## monoclinic BaAgCrSe3 (space group P21/m)
r²SCAN results
largest on-site spin moment (sphere-integrated): 2.99 Bohr magnetons

## MnNiSb2 (space group P-3m1)
r²SCAN results
avg. Bader charge (Mn): 0.67 e
avg. Bader charge (Ni): -0.25 e
avg. Bader charge (Sb): -0.21 e

## tetragonal Y2ZrN3 (space group I4/mmm)
r²SCAN results
main component Vzz of the EFG tensor at Y: 3.06 ×10²¹ V/m²
asymmetry parameter η of the Y EFG tensor: 0.00
main component Vzz of the EFG tensor at Zr: -9.18 ×10²¹ V/m²
asymmetry parameter η of the Zr EFG tensor: 0.00
size of the Zr NMR quadrupolar coupling CQ: 39.1 MHz
highest Zr NQR frequency: 11.7 MHz

## Ba3Lu4O9 (space group R3)
r2SCAN + spin-orbit coupling results
spin splitting of the valence band: 1 meV
valence-band spin-splitting constant: 0.06 eV Å
spin splitting ΔCB: 0.00 meV